Computed values

ZnMoPt6 in P4/mmm by SOGGA => density of states within about 0.2 eV of the Fermi level 0.653 states/eV per atom